beta-MoSi2, Se dopant on a Si site (Se_Si) / DD-RSH-CAM (remark: this method missed its lab check) / lowest stable charge: 0.00 e
sinoite (Si2ON2), Nb dopant on a Si site (Nb_Si) / HSE06 hybrid DFT (remark: a charge may not be stable; the carriers may be the host's own; this method missed its lab check) / lowest stable charge: -3 e
monoclinic GaAl7N8 in Cm, Cr dopant on an Al site (Cr_Al), alloy with ordered site occupancy, 4b crystallographic site with 4 adjacent nitrogen atoms, 1.89 Å away on average / DD-RSH-CAM (remark: a charge may not be stable; this method missed its lab check) / lowest stable charge: -2 e
monoclinic HfO2 in P21/c, Si dopant on an O site (Si_O), 4e Wyckoff site with mixed coordination by hafnium (3) and oxygen (1), ⟨d⟩ = 2.19 Å over all neighbours / r²SCAN with HSE06 band edges (remark: a charge may not be stable; a further charge may be stable) / lowest stable charge: -4 e
3C-SiC in F-43m, Sr on Si's site / DD-RSH-CAM (remark: a charge may not be stable) / lowest stable charge: -2 e
2H-MoS2 in P63/mmc, Ru on Mo's site / DD-RSH-CAM (remark: a lower state may be missing) / lowest stable charge: -1 e
orthorhombic HfZrO4 in Cmmm, C dopant on a Zr site (C_Zr) / r²SCAN with HSE06 band edges / lowest stable charge: -2 e
ferroelectric LiTaO3 in R3c, Cu on Li's site / HSE06 hybrid DFT (remark: this method missed its lab check) / lowest stable charge: 0.00 e
2H-MoTe2 in P63/mmc, In on Mo's site / r²SCAN+rVV10 with HSE06 band edges (remark: a charge may not be stable; a further charge may be stable; this method missed its lab check) / lowest stable charge: -2 e
anatase TiO2 in I41/amd, C on O's site / r²SCAN with HSE06 band edges (remark: a further charge may be stable) / lowest stable charge: -2 e
2H-MoSe2, Ti dopant on a Mo site (Ti_Mo) / HSE06 hybrid DFT (remark: this method missed its lab check) / lowest stable charge: -2 e
β-Si3N4, Li dopant on a Si site (Li_Si) / HSE06 hybrid DFT / lowest stable charge: -3 e